DFT results

Task: estimate the DFT-r2SCAN result for Ti4Pt3Cu (No. 47) (remark: without LO-TO splitting).
Answer: maximum zone-center phonon frequency (no LO-TO splitting) 296 cm⁻¹

Q: What does DFT-PBEsol give for AsGaO2S (No. 99)?
A: The lowest zone-center optical phonon frequency (negative if imaginary) is -174.8 cm⁻¹, the orientationally averaged electronic relative permittivity ε_r,∞ is 8.977, the directionally averaged long-wavelength refractive index is 2.996 and the optical anisotropy Δn (n_e − n_o) is -0.615.

Task: estimate the r²SCAN+D3(BJ) result for Li2TeIBr5 (No. 8) (+2% uniaxial strain along [100]).
Answer: volume per atom 29.3 A^3/atom

Q: What does rev-vdW-DF2 give for HgB2C8N8 (No. 164)?
A: The volume per atom is 16.7 A^3/atom.

Task: estimate the SevenNet-0 (machine-learned potential) result for Ti2MoZn3 (No. 123).
Answer: ΔH_f -0.14 eV atom⁻¹

Task: estimate the DFT-PBEsol result for CaHg3F8 (Pm-3m).
Answer: polycrystalline shear wave velocity 1.552 km/s and elastic-constant Debye temperature T_D 217.2 K

Task: estimate the DFT-r2SCAN result for FrAlO2 (Fd-3m).
Answer: G_VRH 54.27 GPa, E_VRH 138.3 GPa, Voigt-Reuss-Hill Poisson ratio ν_VRH 0.275, longitudinal sound velocity v_l (polycrystalline) 5.068 km/s and polycrystalline shear wave velocity 2.825 km/s

Task: estimate the r²SCAN-L result for Ni5Sn (No. 65).
Answer: average DOS within approximately ±0.2 eV of the Fermi level 1.145 states/eV per atom, near-E_F spin polarization -49.14 % and maximum atom-resolved spin moment 0.324 Bohr magnetons

Q: What does vdW-DF2 give for Ba2BiSbO6 (No. 12)?
A: The ΔE_mix vs. P-1 BaBiO3 and P-1 BaSbO3 is -101.1 meV/atom.

Q: What does PET-OMAD-S (machine-learned potential) give for SiGe9 (No. 119) (-1.6% uniaxial strain along [110])?
A: The energy relative to the unstrained structure is 1.361 meV/atom and the tension-positive uniaxial stress is -1.212 GPa.

Q: What does DFT-r2SCAN give for MgCdHgMnO4 (No. 8) (remark: not the ground state)?
A: The mass per unit volume is 6.559 g/cm^3, the mean nearest-neighbour distance is 2.048 Å, the cell parameter a is 11.37 Å, the b lattice parameter is 3.389 Å, the c lattice constant is 6.062 Å and the lattice parameter β (conventional cell) is 98.58 °.

Task: estimate the DD-RSH-CAM result for wurtzite BeS.
Answer: computed direct gap E_g,dir 6.747 eV

Q: What does DFT-PBEsol give for Sr2Cd4AlInSi2 (No. 5) (at 1 GPa)?
A: The average DOS within approximately ±0.2 eV of the Fermi level is 0.226 states/eV per atom.

Task: estimate the DFT-PBEsol result for Sm3CoSn (Pm-3m) (remark: doubtful).
Answer: total magnetic moment per atom 3.38 μB per atom

Q: What does DFT-PBEsol give for CaRuO4 (No. 88) (-0.5% biaxial strain in the (001) plane)?
A: The volume per atom is 12.6 A^3/atom.

Task: estimate the DFT-HSE06 result for rock-salt MgSe (+3.6% uniaxial strain along [001], other dimensions held).
Answer: computed band-gap energy 2.42 eV
When unstrained MgSe (zinc blende, F-43m) is measured, the band gap is 4.05 eV (300 K).

Q: What does DFT-HSE06 give for HfZnGa2 (P4/mmm) (on the lattice of TiZnGa2)?
A: The computed band-gap energy is 0.00 eV.

Q: What does DFT-HSE06 give for L12 MnNi3 (No. 221) (-2% uniaxial strain along [110])?
A: The average DOS within approximately ±0.2 eV of the Fermi level is 0.311 states/eV per atom, the near-E_F spin polarization is -24.19 %, the maximum atom-resolved spin moment is 3.930 Bohr magnetons, the energy relative to the unstrained structure is 2.950 meV/atom and the tension-positive uniaxial stress is -4.551 GPa.
When unstrained MnNi3 (Cu3Au type, ordered, Pm-3m) is measured, the ordered moment is 3.18 μB (for Mn, 298 K, neutron diffraction).

Task: estimate the TM result for SrMgPdSi2 (No. 22).
Answer: volume per atom 19.3 A^3/atom

Q: What does DFT-PBEsol give for Ta2AlCo5 (No. 21)?
A: The average DOS within approximately ±0.2 eV of the Fermi level is 0.920 states/eV per atom, the near-E_F spin polarization is -28.08 % and the maximum atom-resolved spin moment is 0.784 Bohr magnetons.

Q: What does rVV10 give for Zr2SnS5Te (No. 1) (remark: without LO-TO splitting)?
A: The maximum zone-center phonon frequency (no LO-TO splitting) is 312 cm⁻¹.

Q: What does PET-OMat-S (machine-learned potential) give for CaMg3Se4 (No. 8) (at 2 GPa)?
A: The volume per atom is 25.8 A^3/atom.

Task: estimate the vdW-DF-cx result for LiZrIrGe (No. 216).
Answer: harmonic mean of the directional hole effective masses 0.639 m_e

Task: estimate the DD-r²SCANH result for CaBi2O4 (No. 166) (on the lattice of SrBi2O4).
Answer: computed band-gap energy 4.04 eV